a-TiO2 with a surface OH coverage of 4.1 per nm², reaction O-H* + Ru(tmm)(CO)3 → O-Ru(CO)3(tmm·H)* (Ru(tmm)(CO)3 = tricarbonyl(trimethylenemethane)ruthenium), lateral cell area: 1.46 nm²
functional: optB88-vdW//r²SCAN+rVV10
remark: not checked against measurements; one patch of a glass that a learned potential made
reaction energy to the adsorbed products, relative to the separated reactants: -1.34 eV

amorphous Ga-Zn-O with Ga:Zn = 1:1, O atom (bonded to 2 Ga and 1 Zn; 3.99 Å from the defect) at interstitial H (charge -1; as a hydroxyl; nearest metals Ga at 2.4 Å, Ga at 2.5 Å, Zn at 2.5 Å, Ga at 2.7 Å and Ga at 2.9 Å)
functional: LAK on r²SCAN geometries
remark: such values missed their lab check; a learned potential made the glass; metals trap two of the electrons, and in HSE06 such forms are almost never as stable as charge +1; includes a lasting rearrangement of the glass
oxygen-17 quadrupolar coupling C_Q: 5.30 MHz